Ba2HfZrF12 in C222 was studied in PBEsol, where its volume equals 14.8 Å³ per atom.